Simulation summary

With DFT-HSE06, we obtain for the Fe-Ge pair (Fe_i–Ge_Si) in elemental silicon (charge +1, spin 3/2, about Cs symmetry, nucleus: Fe with 9 Si at 2.41 to 2.79 Å and 1 Ge at 2.83 Å, part of the defect and with the most spin) a net unpaired spin inside the atomic Voronoi polyhedron of 2.773 electrons, a s-projected spin magnetization within the atom's PAW sphere of 0.016 electrons, a site-projected net spin of p character (PAW sphere) of 0.016 electrons and an integrated d spin density inside the atomic PAW sphere of 2.705 electrons.